{"compound": "gas-phase reaction Al(CH3CH(CH2)CH3)2Cl → AlH(CH3CH(CH2)CH3)Cl + CH3C(CH2)CH3", "method": "transition-state theory on PBE0-D3(BJ) with Lindemann falloff", "remark": "the same calculation in ωB97M-V missed its lab check on main-group rates; the saddle lies below the separated products", "log10 of the first-order rate constant in s⁻¹ at 300 °C under 100 Pa of N2": 3.0}
{"compound": "zinc blende Si0.5Ge0.5", "space_group": "F-43m", "system": "H interstitial, ordered alloy, total magnetic moment 0 μB for q = +1 and 1 μB for q = 0, metastable configuration for q = 0", "method": "HISS", "remark": "one charge is never the lowest (negative U); such values missed their lab check", "emission FWHM at 0 K for electron capture in charge state +1 [eV]": 0.08, "emission FWHM at 0 K for hole capture in charge state 0 [eV]": 0.13}